Calculated properties

## indium aluminum nitride (InAl2N3) [P3m1, trigonal], uniaxial [1-100] strain of -3%, laterally clamped
DFT-PBEsol results
mean distance to the nearest neighbour: 1.924 Å
shortest distance from Al to its first shell of neighbours: 1.860 Å
longest distance from Al to its first shell of neighbours: 1.936 Å

## gold manganese nickel oxide (AuMn2NiO4) [Pmmm, orthorhombic]
MACE-MPA-0 (machine-learned potential) results
lowest optical phonon at the zone centre (negative if imaginary): -97.40 cm⁻¹

## ordered Sr0.5Ca0.5Te [R-3m, rhombohedral]
DFT (LDA) results
density: 4.894 g/cm³
mean distance to the nearest neighbour: 3.163 Å
lattice constant a: 4.511 Å
lattice constant c: 22.12 Å
mean distance from the Te site to its 6 nearest neighbours: 3.192 Å

## anatase TiO2 [I41/amd], +0.5% uniaxial strain along [110]
DFT-PBE results
theoretical smallest direct gap: 2.382 eV
measured: unstrained TiO2 (anatase, I41/amd): smallest direct gap 3.5 eV

## yttrium indium gallium oxide (Y2InGaO6) [R3, rhombohedral], [1-100]–[0001] shear strain: +4.5%
PET-MAD-S 1.6 (machine-learned potential) results
energy relative to the unstrained cell: 5.435 meV/atom
shear stress: 2.966 GPa

## zirconium titanium molybdenum nitride (ZrTi2Mo2N5) [C2/m, monoclinic]
PET-OMat-S (machine-learned potential) results
volume: 10 Å³/atom

## zirconium niobium nitride (ZrNbN2) [P-6m2, hexagonal]
MACE-MPA-0 (machine-learned potential) results
formation energy: -1.4 eV/atom

## Ge2Ni3PtSi2 [Pm, monoclinic]
DFT-PBEsol results
volume: 13 Å³/atom

## ZrMoCSi [R3m]
SevenNet-l3i5 (machine-learned potential) results
formation energy: -0.5 eV/atom

## ordered Sn0.375Ge0.0625Si0.5625 [R3m, rhombohedral]
PET-MAD-S 1.6 (machine-learned potential) results
volume: 26 Å³/atom

## ordered HfS1.25Se0.75, freestanding sheet
MS2 results
electron affinity: 5.1 eV

## B2AlP2As [P3m1], +2.4% uniaxial strain along [0001]
PET-MAD-S 1.6 (machine-learned potential) results
energy relative to the unstrained cell: 7.306 meV/atom
uniaxial stress, positive in tension: 6.384 GPa